Simulation summary

Task: estimate the PBE result for tetragonal Sr2TeO (P4/mmm, #123) (remark: doubtful: the cell and its end members may not have kept one structure).
Answer: energy of mixing from SrO and SrTe in the Fm-3m structure 572.0 meV/atom